DFT results

a-Si3N4 with an areal density of 4.3 per nm² for NH2 and 4.3 per nm² for NH, reaction [C2H3O2]* + HfCpCl3 → Cl* + [C2H3O2]Hf(C5H5)Cl2 (HfCpCl3 = trichloro(cyclopentadienyl)hafnium) at a full inhibitor layer of acetic acid (bound by AcOH + NH2* → C2H3O2* + NH3; 4.3 per nm²), 1.16 nm² of surface per supercell / optB88-vdW//r²SCAN+rVV10 (remark: not checked against measurements; from a constrained structure, not a true saddle; its edge-sharing tetrahedra may be unusually reactive; one patch of a glass that a learned potential made; the slab has a lower form; the true top may be higher) / transition-state energy referenced to the reactants at infinite separation: 0.21 eV / activation barrier relative to the adsorbed state: 1.26 eV
bare Ru(0001), reaction Ru(EtCp)(dmpd) → C14H19Ru* + H* (by C-H scission; Ru(EtCp)(dmpd) = (2,4-dimethylpentadienyl)(ethylcyclopentadienyl)ruthenium), 1.01 nm² cell / rev-vdW-DF2//r²SCAN+rVV10 (remark: r2SCAN+rVV10 missed its lab check on barriers; a lower path may exist) / transition-state energy referenced to the reactants at infinite separation: -1.16 eV
bare amorphous Al2O3, reaction MoCl5 → MoCl4* + Cl* at a full inhibitor layer of (dimethylamino)trimethylsilane (bound by SiMe3(NMe2) → SiC4H12N* + CH3*; 0.9 per nm²), 1.11 nm² cell / optB88-vdW//r²SCAN+rVV10 (remark: not checked against measurements; an unconfirmed saddle; one patch of a glass that a learned potential made) / transition-state energy referenced to the reactants at infinite separation: -1.01 eV / activation barrier relative to the adsorbed state: 0.59 eV
amorphous SiO2 with 4.1 OH/nm², reaction O-H* + Ru(EtCp)2 → O-Ru(EtCp)* + EtCpH (Ru(EtCp)2 = bis(ethylcyclopentadienyl)ruthenium) at a full inhibitor layer of 1,2,4-triazole (bound by triazole + OH* → C2H2N3* + H2O; 3.4 per nm²), 1.45 nm² of surface per supercell / r²SCAN+rVV10 (remark: not checked against measurements; from a constrained structure, not a true saddle; one patch of a glass that a learned potential made; the slab has a lower form) / transition-state energy referenced to the reactants at infinite separation: 5.32 eV / activation barrier relative to the adsorbed state: 6.11 eV
bare TiN(100), reaction Mo(PhEt)2 → Mo(PhEt)* + PhEt* (Mo(PhEt)2 = bis(ethylbenzene)molybdenum) at a full inhibitor layer of 3-hexyne (bound by hexyne → C6H9* + ½ H2; 2.8 per nm²), less one molecule per cell,, 1.78 nm² cell / r²SCAN+rVV10 (remark: not checked against measurements; a structure isn't fully relaxed; from a constrained structure, not a true saddle; the inhibitors move aside, over an unknown barrier) / transition-state energy referenced to the reactants at infinite separation: 0.74 eV / change in transition-state energy due to the inhibitor (inhibited − uninhibited, most favorable site on each): 0.76 eV
amorphous HfO2 with 6.7 OH per nm², reaction O-H* + Hf(NMe2)4 → O-Hf(NMe2)3* + HNMe2 (Hf(NMe2)4 = tetrakis(dimethylamido)hafnium) at a full inhibitor layer of aniline (bound by aniline + OH* → C6H6N* + H2O; 4.2 per nm²), less one molecule per cell,, 1.19 nm² cell / r²SCAN+rVV10 (remark: not checked against measurements; a surface atom is drawn up, over an unknown barrier; an unconfirmed saddle; one patch of a glass that a learned potential made) / transition-state energy referenced to the reactants at infinite separation: 0.30 eV / activation barrier relative to the adsorbed state: 1.23 eV / change in transition-state energy due to the inhibitor (inhibited − uninhibited, most favorable site on each): 2.35 eV
clean Mo(110), reaction AlEt3 → AlEt2* + Et* (AlEt3 = triethylaluminium) at a full inhibitor layer of (dimethylamino)trimethylsilane (bound by SiMe3(NMe2) → SiC5H14N* + ½ H2; 2.0 per nm²), less one molecule per cell,, 1.54 nm² of surface per supercell / r²SCAN+rVV10 (remark: not checked against measurements) / transition-state energy referenced to the reactants at infinite separation: -2.24 eV / activation barrier relative to the adsorbed state: 0.31 eV / change in transition-state energy due to the inhibitor (inhibited − uninhibited, most favorable site on each): 0.26 eV / reaction energy to the adsorbed products, relative to the separated reactants: -2.94 eV
bare Cu(111), reaction HfCp(NMe2)3 → Hf(C5H5)(NMe2)2* + NMe2* (HfCp(NMe2)3 = (cyclopentadienyl)tris(dimethylamido)hafnium) at a full inhibitor layer of hexafluoroacetylacetone (enol) (bound by Hhfac → C5HO2F6* + ½ H2; 2.7 per nm²), less one molecule per cell,, 1.48 nm² cell / optB88-vdW//r²SCAN+rVV10 (remark: not checked against measurements; an unconfirmed saddle; the inhibitors move aside, over an unknown barrier) / transition-state energy referenced to the reactants at infinite separation: 0.15 eV / activation barrier relative to the adsorbed state: 1.58 eV / change in transition-state energy due to the inhibitor (inhibited − uninhibited, most favorable site on each): 0.55 eV
clean W(110), reaction [C7H5O]* + HfCp(NMe2)3 → NMe2* + [C7H5O]Hf(C5H5)(NMe2)2* (HfCp(NMe2)3 = (cyclopentadienyl)tris(dimethylamido)hafnium) at a full inhibitor layer of benzaldehyde (bound by benzaldehyde → C7H5O* + ½ H2; 2.0 per nm²), 1.48 nm² of surface per supercell / rev-vdW-DF2//r²SCAN+rVV10 (remark: not checked against measurements) / transition-state energy referenced to the reactants at infinite separation: 1.02 eV / activation barrier relative to the adsorbed state: 1.82 eV / reaction energy to the adsorbed products, relative to the separated reactants: -0.84 eV
amorphous Si2N2O, reaction Si-N + H2O → Si-OH + H-N of one molecule with one Si-N bond, lowest found in a search over such bonds / rev-vdW-DF2 on r²SCAN+rVV10 geometries (remark: barely checked against measurements; a learned potential made the glass; probably about 0.2 eV too low, to judge by coupled cluster on molecules) / transition-state energy relative to the gas-phase molecule and pristine glass: 0.13 eV
dimerized Si(100)-(2×1) surface saturated with one H atom per dimer atom, reaction Si-H* + MoOCl4 → Si-Cl* + MoHOCl3, 1.18 nm² of surface per supercell / r²SCAN+rVV10 (remark: this method missed its lab check on barriers) / transition-state energy referenced to the reactants at infinite separation: 0.11 eV
Si40C44H60 model of a-SiC:H at 42 at% H, reaction Si-H + H2O → Si-OH + H2 of one molecule with one Si-H bond, single site chosen for low TS energy, bond length: 1.49 Å, attacked Si coordination: H 1.49 Å, C 1.86 Å, C 1.90 Å, C 1.92 Å, leaving H coordination: 1 Si / rev-vdW-DF2 on r²SCAN+rVV10 geometries (remark: barely checked against measurements; the glass is a bond-switching model; probably about 0.2 eV too low, to judge by coupled cluster on molecules) / transition-state energy relative to the gas-phase molecule and pristine glass: 1.24 eV / reaction barrier measured from the molecule's most stable state beside the bond: 1.60 eV
amorphous TiO2 with 4.1 OH/nm², reaction [C4H9O3P]H* + MoCl5 → [C4H9O3P]MoCl4* + HCl at a full inhibitor layer of butylphosphonic acid (bound by BuPO3H2 + OH* → PC4H10O3* + H2O; 3.4 per nm²), 1.46 nm² of surface per supercell / r²SCAN+rVV10 (remark: not checked against measurements; from a constrained structure, not a true saddle; one patch of a glass that a learned potential made; the products lie above the transition state) / transition-state energy referenced to the reactants at infinite separation: -0.30 eV
amorphous WO3 with 4.1 × 10¹⁴ OH/cm² (model of W native oxide), reaction Ru(cymene)(chd) → Ru(cymene)* + chd (Ru(cymene)(chd) = (1,3-cyclohexadiene)(p-cymene)ruthenium), 1.46 nm² of surface per supercell / HSE06-D3(BJ)//r²SCAN+rVV10 (remark: r2SCAN+rVV10 missed its lab check on barriers; a lower path may exist; from a constrained structure, not a true saddle; its electronic state is in doubt; one patch of a glass that a learned potential made) / transition-state energy referenced to the reactants at infinite separation: 0.91 eV